DFT results

r²SCAN+rVV10 predicts that the band of the symmetric N-H stretch of weakly hydrogen-bonded NH2 bonded to Si (3 modes per cell) at the reacting site before the step N-H* + Si(nPr)(OMe)3 → N-Si(nPr)(OMe)2* + MeOH on β-Si<sub>3</sub>N<sub>4</sub>(0001) with surface densities of 6.0 nm⁻² for NH<sub>2</sub> and 6.0 nm⁻² for NH (1.5 nm² cell) has an average length of the bonds undergoing the stretching vibration of 1.011 Å, a Cartesian IFC between the bonded atoms in the bond direction of 41.8 eV/Å² and a d<sub>HB</sub>(H···N) of 2.24 Å.